PBEsol, harmonic gives Ba<sub>3</sub>PtSb<sub>2</sub> (Pnma, No. 62) (element: Sb) a DFT-PBEsol per-axis ⟨u²⟩^(1/2) of Sb at T = 298 K of 0.114 Å.